Simulation summary

| crystal | symmetry | system | method | result |
|---|---|---|---|---|
| tetragonal As3Ca2Rh4Ti | #115 | neutral Rh_i center, supercell size: 30 atoms | HSE | density of states within about 0.4 eV of the Fermi level 0.360 states/eV per atom |
| tetragonal FeNi3Pt4 (100) | #139 | thickness t = 7.6 Å | r²SCAN | net magnetic moment 1.0 μB/atom |